Formula	Space group	Functional	Enthalpy of formation [eV per atom]
WNb₆Ta	Amm2	r2SCAN	0.00
In₂Ba₁₃	P1̄	r2SCAN	-0.16
CuReCl6	C2/m	r²SCAN+rVV10	-0.83
Pb2SnS4	Cmmm	r²SCAN+rVV10	-0.55